First-principles data

Calculations on a Si-on-B substitution in c-boron nitride (charge 0, spin 1/2, about C3v symmetry, nucleus: B with 4 N at 1.54 to 1.58 Å, 2.62 Å from the atom with the most spin, mean of 3 alike) with PBEsol on HSE06 geometries (remark: this charge is never the stable one; the cell is far too small for this state) yield a ¹¹B isotropic HFCC of -0.04 MHz, a b(¹¹B) (A∥ = a + 2b) of 0.63 MHz, a nuclear quadrupole coupling constant of ¹¹B of 0.47 MHz and a spin density integrated over the atom's Voronoi cell of 0.010 electrons.